Au$_6$RbCs$_3$S$_5$ (space group P31m, trigonal)
functional: r²SCAN+rVV10
mean Bader charge (Cs): 0.81 e
mean Bader charge (Rb): 0.84 e
mean Bader charge (Au): -0.03 e
mean Bader charge (S): -0.63 e

ZnPtRhTa (space group I-4m2, tetragonal)
functional: DFT (r2SCAN)
elastic constant (C11): 293 GPa
elastic constant (C12): 226 GPa
elastic constant (C13): 188 GPa
elastic constant (C33): 392 GPa
elastic constant (C44): 94.7 GPa
elastic constant (C66): 177 GPa

Al$_6$Hf$_2$Sc (space group P6/mmm, hexagonal)
functional: DFT (r2SCAN)
interband ε2 (3 eV): 23
interband ε2 (5 eV): 10

TaSc$_5$ (space group Amm2, orthorhombic)
functional: DFT (r2SCAN)
volume: 23.1 Å³ per atom

VBiO$_4$ (space group C2, monoclinic)
functional: DFT (r2SCAN)
electron mass (at 7° from [10−1]): 0.94 m_e
electron mass (along b): 1.8 m_e
electron mass (at 19° from [101]): 2.1 m_e

NiScAs (space group F-43m, cubic)
functional: DFT (r2SCAN)
r2SCAN gap without the coupling: 0.58 eV

Ba$_6$Se$_5$ (space group C2/m, monoclinic)
functional: hybrid DFT (HSE06)
theoretical band gap: 0.00 eV

Sn$_2$Au$_4$Sr$_3$ (space group C2/m, monoclinic)
functional: DFT (r2SCAN)
volume: 26.4 Å³ per atom